Computed values

Calculations on the reaction aniline → NHPh* + H* (by N-H scission, opening one of the surface's Si-O bonds) on α-cristobalite SiO2(101) with 4.9 Cl per nm² (1.63 nm² cell) with ωB97M-V//r2SCAN+rVV10 (remark: r2SCAN+rVV10 missed its lab check on barriers) yield an activation barrier (from the adsorbed state) of 1.76 eV and a transition-state energy (relative to the separated reactants) of 1.29 eV.
Calculations on the reaction GeH2(g) → GeH2* (addition to dangling bonds; the Ge atom bridges the two sites) at neighbouring atoms of two dimers in one row (bare Ge and bare Ge) on bare silicon (001) wafer surface, 2×1 reconstructed (2.36 nm² cell) with r2SCAN+rVV10 (remark: this method missed its lab check on barriers; a state with two lone dangling bonds may have a lower, spin-polarized form; no saddle was found) yield an activation barrier (from the start of the path) of 0.00 eV.
Calculations on the reaction Si-H* + SiH4 → Si-SiH3* + H2 (ligand exchange on a hydrogen-ended surface) on Si(100)-2×1 fully terminated by H–Si–Si–H dimers (1.18 nm² cell) with rev-vdW-DF2//r2SCAN+rVV10 (remark: not checked against measurements) yield an activation barrier (from the adsorbed state) of 2.41 eV, a transition-state energy (relative to the separated reactants) of 2.19 eV, a reverse barrier (from the adsorbed products) of 2.46 eV and an overall barrier (largest rise from any state to a later one, desorption included) of 2.41 eV.
Calculations on the reaction N-H* + IMe → N* and (IMe·H)* (IMe = 1,3-dimethylimidazol-2-ylidene) on amorphous Si3N4 with surface densities of 4.3 NH2 and 4.3 NH per nm² (1.16 nm² cell) with r2SCAN+rVV10 (remark: this method missed its lab check on barriers; its edge-sharing tetrahedra may be unusually reactive; one patch of a glass that a learned potential made; the slab has a lower form) yield an activation barrier (from the adsorbed state) of 0.46 eV and a transition-state energy (relative to the separated reactants) of -0.50 eV.
Calculations on the reaction Al-O + HBr → Al-Br + H-O of one molecule with one Al-O bond in amorphous Al2O3 (at one 1.74 Å bond picked as typical, with the attacked Al bonded to 4 O, and the leaving O to 3 Al at angles of 114° and 116° to the bond) with PBE0-D3(BJ) on r2SCAN+rVV10 geometries (remark: barely checked against measurements; a learned potential made the glass; other bonds change too; probably about 0.2 eV too low, to judge by coupled cluster on molecules; the search is unsure in glasses with a metal; the highest of 2 saddles; includes the molecule's move from another atom, where it may react more easily; the attacked bond doesn't fully break; a higher saddle may lie on the way; the search may have missed a lower form) yield an activation barrier (from the molecule's lowest state beside the bond) of 1.13 eV.
Calculations on the ligand transfer O* + SO2Cl2 → O-SO2Cl* + Cl*, which hands Cl to a top Zn atom (originally bonded to 3 O) on bare wurtzite ZnO(10-10) (1.34 nm² cell) with HSE06-D3(BJ)//r2SCAN+rVV10 (remark: not checked against measurements) yield an activation barrier (from the adsorbed state) of 0.49 eV, a transition-state energy (relative to the separated reactants) of -0.30 eV, a reverse barrier of 3.00 eV and an overall barrier (largest rise from any state to a later one) of 0.49 eV.